{"compound": "CsCu3Se3", "space_group": "P63/mcm", "method": "r2SCAN+rVV10, for the best-conducting or the mean polarisation", "energy of the lowest plasmon for the best-conducting or the mean polarisation [eV]": 2.39}
{"compound": "cubic MgAlTi6N8", "space_group": "Fm-3m, cubic", "method": "r2SCAN, for the best-conducting or the mean polarisation", "energy of the lowest plasmon for the best-conducting or the mean polarisation [eV]": 2.14}
{"compound": "AgCuZnGaS4", "space_group": "I-4", "method": "r2SCAN+rVV10, for the best-conducting or the mean polarisation", "energy of the lowest plasmon for the best-conducting or the mean polarisation [eV]": 1.48}
{"compound": "tetragonal Y5Ru2Bi", "space_group": "I4/mcm, tetragonal", "method": "r2SCAN, for the best-conducting or the mean polarisation", "remark": "above a zero of ε1 at 1.15 eV that is too damped to count", "energy of the lowest plasmon for the best-conducting or the mean polarisation [eV]": 12.17}
{"compound": "La2Sc2O", "space_group": "P4/mmm", "method": "r2SCAN, for the best-conducting or the mean polarisation", "remark": "above a zero of ε1 at 0.75 eV that is too damped to count", "energy of the lowest plasmon for the best-conducting or the mean polarisation [eV]": 8.43}
{"compound": "tetragonal Sc5N4H", "space_group": "I4/m, tetragonal", "method": "r2SCAN, for the best-conducting or the mean polarisation", "remark": "above a zero of ε1 at 2.08 eV that is too damped to count", "energy of the lowest plasmon for the best-conducting or the mean polarisation [eV]": 13.55}
{"compound": "Na4Bi3", "space_group": "Immm", "method": "r2SCAN, for the best-conducting or the mean polarisation", "energy of the lowest plasmon for the best-conducting or the mean polarisation [eV]": 3.27}
{"compound": "tetragonal SrY2B15H2", "space_group": "I4/mmm, tetragonal", "method": "r2SCAN, for the best-conducting or the mean polarisation", "energy of the lowest plasmon for the best-conducting or the mean polarisation [eV]": 1.74}